At the DD-RSH-CAM level, a selenium vacancy (V_Se) in orthorhombic ordered Cd0.25Zn0.75Se (space group Amm2) (2b position, fractional coordinates 0.5, 0, 0.86) shows a (2+/0) defect level above the top of the valence band of 1.07 eV and a (2+/0) defect level below the bottom of the conduction band of 1.54 eV.

According to r2SCAN with HSE06 band edges, selenium-site nitrogen (N_Se) in orthorhombic TmAgSe2 (space group P212121) (crystallographic site 4a located at 0.23, 0.98, 0.53) (remark: 4f levels left out) has a (0/-) defect level above the top of the valence band of 0.03 eV and a (0/-) defect level below the bottom of the conduction band of 2.02 eV.

According to HSE06, zinc-site lithium (Li_Zn) in triclinic ZnTaO3F (space group P-1) (remark: further charges may be stable) has a (0/-) defect level above the top of the valence band of 1.05 eV and a (0/-) defect level below the bottom of the conduction band of 4.92 eV.

At the r²SCAN level, a pair made of an oxygen vacancy and hydrogen in an interstitial position (V_O–H_i) in c-indium(III) oxide (remark: the atom fills the vacancy) shows a (3+/+) defect level above the top of the valence band of 1.18 eV.

According to r2SCAN with HSE06 band edges, magnesium-site lithium (Li_Mg) in antiperovskite Mg3BiN has a (0/-) defect level above the top of the valence band of 0.01 eV and a (0/-) defect level below the bottom of the conduction band of 1.25 eV.

According to HSE06, zinc-site aluminum (Al_Zn) in ordered chalcopyrite zinc tin phosphide has a (+/0) defect level above the top of the valence band of 1.66 eV and a (+/0) defect level below the bottom of the conduction band of 0.01 eV.

At the r²SCAN level, a pair made of hafnium-site strontium and hafnium-site tungsten (Sr_Hf–W_Hf) in monoclinic ordered Hf0.5Zr0.5O2 (space group Pc) (atomically ordered alloy) (remark: the host may rearrange around Sr_Hf–W_Hf(+2)) shows a (2+/0) defect level above the top of the valence band of 0.16 eV.

At the HSE06 level, antimony-site tellurium (Te_Sb) in monoclinic sodium antimony disulfide shows a (+/-) defect level above the top of the valence band of 0.63 eV and a (+/-) defect level below the bottom of the conduction band of 0.95 eV.